First-principles data

At the SevenNet-l3i5 (machine-learned potential) level, Ru2Hf2C3 in C2/m ([001] axis strained uniaxially by +0.75%) shows a ΔE vs. the undeformed cell of 0.316 meV per atom and an axial stress under uniaxial loading (tensile positive) of 1.064 GPa.

According to rVV10, C20H10Cl8O4 in P-1 (remark: doubtful) has an effective mass of electrons of 2.29 m_e.

At the vdW-DF2 level, YCu2AlGa in I4mm shows a V/N of 18.6 A^3/atom.

According to PET-MAD-S 1.6 (machine-learned potential), Pt7Pd in Fm-3m has a V/N of 15.3 A^3/atom.

At the r2SCAN+D4 level, C4OS5 in Pc (at 2 GPa) shows a computed VBM–CBM gap of 1.57 eV.

At the vdW-DF-C09 level, IFCl2 in P-1 shows an incompressibility of 18 GPa.

At the mTASK level, white tin (Sn) (+4.5% [110]/[001] shear strain) shows a density of electronic states g(E) within roughly 0.2 eV on either side of the Fermi level of 0.403 states/eV per atom and an average band velocity magnitude at EF of 14.47 10⁵ m/s.

According to r2SCAN, GeSi3C3 in R3m (under an applied pressure of 5 GPa) has a V/N of 11.8 A^3/atom.